DFT results

CaNiGa3Ge (I4mm) by r²SCAN -> electrons per atom (filled shells, Ge 4s) 1.5, band centre from the Fermi level (filled shells, Ge 4s) -8.34 eV, electrons per atom (filled shells, Ge 4p) 3.1, band centre from the Fermi level (filled shells, Ge 4p) -2.92 eV
Cu$_{6}$GeWSe$_{8}$ (P6$_{3}$mc) by r²SCAN -> electrons per atom (filled shells, Cu 3d) 9.7, band centre from the valence band top (filled shells, Cu 3d) -2.39 eV, electrons per atom (filled shells, Ge 4s) 1.4, band centre from the valence band top (filled shells, Ge 4s) -9.79 eV, electrons per atom (filled shells, Ge 4p) 2.2, electrons per atom (filled shells, W 5d) 5.0
Ca$_{2}$Pt$_{3}$Ga$_{4}$Sn (P$\bar{4}$m2) by r²SCAN -> electrons per atom (filled shells, Pt 5d) 9.1, band centre from the Fermi level (filled shells, Pt 5d) -3.58 eV, electrons per atom (filled shells, Ga 4s) 1.3, band centre from the Fermi level (filled shells, Ga 4s) -6.78 eV, electrons per atom (filled shells, Ga 4p) 2.4, band centre from the Fermi level (filled shells, Ga 4p) -3.48 eV
Mg$_{2}$Pd$_{5}$Te (Pbam) by r²SCAN -> electrons per atom (filled shells, Pd 4d) 9.5, band centre from the Fermi level (filled shells, Pd 4d) -3.13 eV, electrons per atom (filled shells, Te 5s) 1.7, band centre from the Fermi level (filled shells, Te 5s) -12.88 eV, electrons per atom (filled shells, Te 5p) 4.2, band centre from the Fermi level (filled shells, Te 5p) -5.31 eV